Computed values

Calculations on oxygen interstitial near the interface between monoclinic HfO2(001) and amorphous SiO2 (0.3 Å into the monoclinic HfO2 from interface 2, bonded to 2 O at charge +2, bonded to 2 Hf + 1 Si at charge -2, Fermi level at the VBM of monoclinic HfO2, against O2 molecules) with hybrid DFT (HSE06) (remark: one site in one model; the defect moves or rebonds away from this site; its depth differs with its charge; not checked against measurements) yield a defect formation energy in charge state +1 of -0.97 eV.

With HSE06+D3(BJ), we obtain for a near-interface oxygen interstitial in a-HfO2/ML-WSe2 (0.2 Å into the monolayer WSe2 from interface 1, bonded to 1 Hf + 1 Se at charge 0, bonded to 3 Hf at charge -2, Fermi level at the VBM of monolayer WSe2, against O2 molecules) (remark: one site in one model; not checked against measurements) a defect formation energy in charge state 0 of -0.86 eV and a defect formation energy in charge state -1 of 0.29 eV.

With HISS, we obtain for interstitial H near the interface of amorphous Al2O3 on amorphous Si3N4 (4.6 Å into the amorphous Al2O3 from interface 1, bonded to 1 O at charge +1, bonded to 1 Al at charge -1, Fermi level at the VBM of amorphous Si3N4, against H2 molecules) (remark: one site in one model; its depth differs with its charge; not checked against measurements) a defect formation energy in charge state +1 of -1.45 eV.

Calculations on interstitial hydrogen close to the interface between Al2O3 and Al0.25Ga0.75N(0001) (depth 4.6 Å in a-Al2O3 from interface 2 (N-face Al0.25Ga0.75N (000-1) against Al2O3), coordinated by 1 O at q = +1, by 1 Al at q = -1, EF = E_VBM(Al0.25Ga0.75N), H2-molecule reference) with DFT (r2SCAN) (remark: one site in one model; its depth differs with its charge; not checked against measurements) yield a defect formation energy in charge state +1 of -1.77 eV.

With r2SCAN+rVV10//rev-vdW-DF2, we obtain for cyclo[CH(SiH2)CHCHCHCH]/HfSi(210) (Si termination, b < c < a) (remark: the same calculation in rev-vdW-DF2 missed its lab check) a reaction energy to form it from the gases SiH4, CH4 and H2 of 5.14 eV.

With HISS, we obtain for a single O vacancy near where HfO2 meets the Ga-terminated (001) face of GaAs (0.4 Å into the amorphous HfO2 from interface 2, the lower cation-terminated (001) face of GaAs against HfO2, at a site bonded to 2 Ga + 1 Hf, Fermi level at the VBM of GaAs, against O2 molecules) (remark: one site in one model; a lower structure may be missing; not checked against measurements) a defect formation energy in charge state +2 of 3.78 eV.

Calculations on interstitial F in amorphous Ga-Zn oxide (Ga:Zn = 1:2) (at a site where it rests at charge -1 as a fluoride ion, with F bonded to Zn at 1.91 Å, Zn at 2.11 Å, Zn at 2.32 Å, Fermi level at the conduction band minimum, against ½F2) with DD-PBE0 (remark: a learned potential made the glass; not checked against measurements; one site in one model) yield a formation energy in charge state -1 of -4.47 eV.

Calculations on SiH2CH3 adsorbed on Ni/Si-terminated NiSi(111) precovered with 8.6 CO per nm² (1.16 nm² cell) with rev-vdW-DF2 (remark: this method missed its lab check on clean surfaces; the surface itself rearranges; the layer rearranges into a higher form than its reference, and a lower one may exist) yield a reaction energy to form it from the gases CH4, SiH4 and H2 of 0.01 eV and a shift in adsorption energy vs. the clean surface (positive if weaker) of 0.73 eV.

With rev-vdW-DF2, we obtain for SiHI2 adsorbed on Si-terminated PtSi(011) (axes b < a < c) with 6.3 Cl per nm² adsorbed beforehand (in-plane cell area 1.58 nm²) (remark: this method missed its lab check on clean surfaces) a reaction energy to form it from the gases HI, SiH4 and H2 of -1.35 eV and a shift in adsorption energy vs. the clean surface (positive if weaker) of 1.30 eV.

Calculations on atomic O adsorbed on Rh(211) precovered with 1.7 (MeCp) per nm² (in-plane cell area 1.78 nm²) with rev-vdW-DF2 (remark: this method missed its lab check on clean surfaces; the layer has a lower arrangement that the search missed) yield a formation energy w.r.t. H2O(g) + H2(g) of 0.07 eV.

With r2SCAN+rVV10//rev-vdW-DF2, we obtain for atomic N adsorbed on Al/Co-terminated CoAl(110) precovered with 6.6 AlCl per nm² (0.91 nm² cell) (remark: the same calculation in rev-vdW-DF2 missed its lab check on clean surfaces; the slab's lower magnetic state isn't used) a formation energy w.r.t. NH3(g) + H2(g) of 0.58 eV and a shift in adsorption energy vs. the clean surface (positive if weaker) of 0.56 eV.

Calculations on COOH adsorbed on the Ir(111) surface with 1.9 preadsorbed acetylacetonate ligands per nm² (1.61 nm² cell, acac: acetylacetonate) with optB88-vdW//rev-vdW-DF2 (remark: the same calculation in rev-vdW-DF2 missed its lab check on clean surfaces) yield a reaction energy to form it from the gases H2O, CH4 and H2 of 0.74 eV.

With HISS, we obtain for near-interface oxygen vacancy in a-HfO2/a-Al2O3 (5.5 Å from interface 1 on the amorphous HfO2 side, bonded to 3 Hf atoms, EF at the valence-band top of amorphous HfO2, relative to molecular O2) (remark: one site in one model; not converged with the cell's size; a lower structure may be missing; not checked against measurements) a defect formation energy in charge state +2 of -3.35 eV.

Calculations on atomic Al adsorbed on Mo(110) precovered with 14.3 Al per nm² (1.75 nm² cell) with optB88-vdW//rev-vdW-DF2 (remark: the same calculation in rev-vdW-DF2 missed its lab check on clean surfaces) yield an E_f vs. bulk Al of -0.07 eV.

With HSE06 (relaxed in HSE06), we obtain for self-trapped holes (a peroxide at charge +2) in amorphous In-Ga oxide (In:Ga = 1:5) (on atoms within a few Å of an O site at the top of the valence band, originally bonded to Ga at 1.77 Å, Ga at 1.78 Å, Fermi level at the conduction band minimum, against the perfect film) (remark: a learned potential made the glass; not checked against measurements, and a related check on crystals missed; one site in one model) a formation energy in charge state +2 of 4.10 eV and a formation energy in charge state +1 of 2.31 eV.

With r2SCAN+rVV10//rev-vdW-DF2, we obtain for Pt(CH3C(O)CHC(CH2)O)(acac) adsorbed on Pt(111) (acac: acetylacetonate) (remark: the same calculation in rev-vdW-DF2 missed its lab check) a formation energy (reference phases: Pt(s), CH4(g), H2O(g), H2(g)) of 10.58 eV.

Calculations on Ga substituting for Al near the a-Al2O3/a-InGa3Zn2O8 interface (2.0 Å into the amorphous Al2O3 from interface 2, at a site bonded to 4 O, Fermi level at the VBM of amorphous InGa3Zn2O8, against α-Ga and fcc Al) with hybrid DFT (HSE06) (remark: one site in one model; a hybrid's energy for a metal is a doubtful reference; not checked against measurements) yield a defect formation energy in charge state +1 of 1.96 eV and a defect formation energy in charge state 0 of 2.91 eV.

Calculations on SiH2CH3 on diazabutadiene-precovered (0.7 iPr-dad nm⁻²) Si-terminated CoSi2(111) (1.49 nm² cell, iPr-dad: 1,4-diisopropyl-1,4-diazabutadiene) with rev-vdW-DF2 (remark: this method missed its lab check on clean surfaces) yield a reaction energy to form it from the gases CH4, SiH4 and H2 of -0.71 eV.

Calculations on W on Si's site near the interface of SiO2 on Si(001) (model 3) (1.4 Å into the amorphous SiO2 from interface 2, at a site bonded to 4 O, Fermi level at the VBM of Si, against bcc W and Si) with DFT (r2SCAN) (remark: one site in one model; not checked against measurements) yield a defect formation energy in charge state +1 of 4.88 eV and a defect formation energy in charge state 0 of 4.83 eV.

With hybrid DFT (HSE06), we obtain for a Ge vacancy near the interface of SiO2 on relaxed Si0.25Ge0.75(001) (9.0 Å into the Si0.25Ge0.75 from interface 2, at a site bonded to 3 Ge + 1 Si, Fermi level at the VBM of Si0.25Ge0.75, against Ge) (remark: one site in one model; a nearby site is lower; a lower state of another sort isn't counted; not checked against measurements) a defect formation energy in charge state 0 of 3.57 eV and a defect formation energy in charge state -1 of 3.74 eV.

With hybrid DFT (HSE06), we obtain for an As vacancy near the As-terminated GaAs(001)/Al2O3 interface (3.6 Å into the GaAs from interface 1, the upper As-terminated (001) face of GaAs against Al2O3, at a site bonded to 4 Ga, Fermi level at the VBM of GaAs, against grey As) (remark: one site in one model; not converged with the cell's size; not checked against measurements) a defect formation energy in charge state -1 of 3.66 eV.

With DFT (r2SCAN), we obtain for an O vacancy holding one H in amorphous In-Al-Zn oxide (In:Al:Zn = 3:1:2) (mean over sites, Fermi level at the conduction band minimum, against ½O2 and ½H2) (remark: a learned potential made the glass; not checked against measurements; some of its traps are shallow in r2SCAN, and may ionise in a larger cell; at some sites another trap is over 1 eV lower) a formation energy in charge state -1 of 4.80 eV.

Calculations on CH3O adsorbed on Ru(10-15) precovered with 8.9 O per nm² (1.35 nm² cell) with r2SCAN+rVV10//rev-vdW-DF2 (remark: the same calculation in rev-vdW-DF2 missed its lab check on clean surfaces; the layer rearranges into a higher form than its reference, and a lower one may exist; the search may have missed a lower arrangement of the layer) yield a reaction energy to form it from the gases CH4, H2O and H2 of 0.54 eV and a shift in adsorption energy vs. the clean surface (positive if weaker) of 0.59 eV.

Calculations on O_i near the interfaces of the Hf0.5Zr0.5O2/SiO2/Si(001) stack (0.6 Å into the Si from interface 1, the upper (001) face of Si against SiO2, bonded to 2 Si at charge 0, bonded to 2 Si at charge -2, Fermi level at the VBM of Si, against O2 molecules) with hybrid DFT (HSE06) (remark: one site in one model; its rebonding leaves an atom further out short of a bond; not converged with the cell's size; its depth differs with its charge; not checked against measurements) yield a defect formation energy in charge state -1 of -2.64 eV and a defect formation energy in charge state -2 of -1.77 eV.

Calculations on C on Si's site near the interface of SiO2 on 4H-SiC(1-100) (2.7 Å into the amorphous SiO2 from interface 1, at a site bonded to 4 O, Fermi level at the VBM of 4H-SiC, against graphite and Si) with HISS (remark: one site in one model; not checked against measurements) yield a defect formation energy in charge state 0 of 7.42 eV and a defect formation energy in charge state -2 of 15.10 eV.

Calculations on Si on Hf's site near the interface of HfO2/SiO2 on Si(001) (4.5 Å into the amorphous HfO2 from interface 3, the second interface of SiO2 with HfO2, at a site bonded to 7 O, Fermi level at the VBM of Si, against Si and hcp Hf) with DFT (r2SCAN) (remark: one site in one model; includes a wider rearrangement of the stack; not converged with the cell's size; not checked against measurements) yield a defect formation energy in charge state 0 of 3.76 eV.

Calculations on Zr(CH3CH(CH2)CH3)CpCl2 adsorbed on Al-terminated D023-ZrAl3(110) with optB88-vdW//rev-vdW-DF2 (remark: the same calculation in rev-vdW-DF2 missed its lab check) yield a formation energy (reference phases: Zr(s), CH4(g), HCl(g), H2(g)) of 2.64 eV.

Calculations on interstitial hydrogen close to the interface between Si3N4 and GaN(1-100) (0.8 Å into the amorphous Si3N4 from interface 2, bonded to 1 N at charge +1, bonded to 1 Ga + 1 Si at charge -1, Fermi level at the VBM of GaN, against H2 molecules) with hybrid DFT (HSE06) (remark: one site in one model; not checked against measurements) yield a defect formation energy in charge state +1 of -2.70 eV, a defect formation energy in charge state 0 of 2.43 eV and a defect formation energy in charge state -1 of 4.13 eV.

With DFT (r2SCAN), we obtain for an Al vacancy near the interface of pseudomorphic Al0.5Ga0.5N on GaN(0001) (1.0 Å into the Al0.5Ga0.5N from interface 2, the N face, (000-1), of GaN against Al0.5Ga0.5N, at a site bonded to 4 N, Fermi level at the VBM of GaN, against fcc Al) (remark: one site in one model; a broken-symmetry spin state; not checked against measurements) a defect formation energy in charge state +1 of 9.42 eV.